Computed values

KFeF6 in R-3, on the lattice of KOsF6
functional: DD-r2SCANH
remark: doubtful: the result may have an error that comes from the set-up or the analysis
absorption edge at α = 10 μm⁻¹: 5.718 eV
reflectivity at 589 nm: 5.008 %
refractive index n (λ = 589 nm): 1.577
imaginary refractive index (589 nm): 0.000
refractive index n (λ = 193 nm): 1.746
imaginary refractive index (193 nm): 1.280